Calculated properties

With DFT-PBEsol, we obtain for tetragonal MnFeNi₆ in P4/mmm, no. 123 a lattice constant a of 3.500 Å and a lattice constant c of 7.007 Å.
With DFT-PBEsol, we obtain for monoclinic Al₈P₅As₃ in Cm, no. 8 a shear modulus (Hill average) of 41.70 GPa, a Young's modulus (Hill average) of 106.8 GPa, a Poisson's ratio (Hill average) of 0.281 and a Vickers hardness (empirical estimate) of 6.296 GPa.
Calculations on a substitutional Ti impurity at the Ni site (TiNi) in trigonal Ni₂In₃ in P3̄m1, no. 164 (1 in 12) with r²SCAN+rVV10 yield a density of states within about 0.4 eV of the Fermi level of 0.395 states/eV per atom.
With SevenNet-0+D3(BJ) (machine-learned potential), we obtain for a neutral S self-interstitial (Sᵢ) in monoclinic Rb₂Zn₂OS₂ in C2/m, no. 12 (28-atom cell, from the pure elements) a defect formation energy of 1.02 eV.
Calculations on the (001) surface plane of monoclinic RbNaMgO₂ in C2/c, no. 15 (4.6 Å film) with DFT-PBEsol yield a surface energy of 0.67 J/m².
Calculations on TiSn3S2Se6 in Cm with HSE06+D3 yield a mean spacing of the layers of 6.259 Å.
With hybrid DFT (HSE06), we obtain for a substitutional Mn impurity at the Zn site (MnZn) in ilmenite-type ZnGeO₃ (1 in 8) a computed widest gap near the Fermi level of 2.968 eV, a computed gap between filled and empty levels of 2.968 eV, a net spin moment of the cell of 5 μB and a largest spin moment on one atom of 4.348 μB.
Calculations on a substitutional Zn impurity at the Fe site (ZnFe) in tetragonal Zr₃Fe in P4/mmm, no. 123 (1 in 8) with DFT (LDA) (remark: doubtful) yield a net spin moment of the cell of 4.888 μB.
With vdW-DF2, we obtain for the (100) surface plane of tetragonal Nb₈Ir in I4/mmm, no. 139 (4.8 Å film) a density of states within about 0.2 eV of the Fermi level of 1.066 states/eV per atom.
Calculations on the (101̄1) surface plane of rhombohedral GeSb₂Te₄ in R3̄m, no. 166 (7.3 Å film) with DFT-PBEsol yield a mean distance to the nearest neighbour of 2.819 Å, a distance between the film's outermost nuclei of 7.389 Å and a shortest distance between two atoms of 2.709 Å.
With DFT-PBEsol, we obtain for a neutral Ti antisite on the Ta site (TiTa) in trigonal Ba₃Ta₂TiO₉ in P3̄m1, no. 164 (45-atom cell) a density of states within about 0.4 eV of the Fermi level of 0.231 states/eV per atom.
Calculations on WB4 in Immm with DFT-PBEsol yield a transverse speed of sound in a polycrystal of 5.378 km/s and an elastic Debye temperature of 865.0 K.
With hybrid DFT (HSE06), we obtain for a substitutional Ge impurity at the P site (GeP) in dittmarite-type KH₂CoPO₅ (1 in 4) (remark: doubtful: the run may have ended in a false, metastable or unconverged electronic or spin state) a computed widest gap near the Fermi level of 2.503 eV, a computed gap between filled and empty levels of 0.108 eV and a largest spin moment on one atom of 2.942 μB.
Calculations on monoclinic Hf₂Ta₂GaSi in C2, no. 5 with DFT-PBEsol yield a density of states within about 0.4 eV of the Fermi level of 0.466 states/eV per atom, a shear modulus (Hill average) of 115.2 GPa, a Young's modulus (Hill average) of 283.4 GPa, an energy of mixing from HfTaGa and HfTaSi in the Ima2 structure of -2.673 meV/atom, a Poisson's ratio (Hill average) of 0.230 and a longitudinal speed of sound in a polycrystal of 5.004 km/s.
Calculations on hexagonal ScPd₆Pb₂ in P6̄2m, no. 189 with PET-OMAD-S (machine-learned potential) yield a volume of 17.2 Å³ per atom.
Calculations on Sc4Zr in I4/m with PET-OMAD-S (machine-learned potential) yield an energy of formation of 0.02 eV per atom.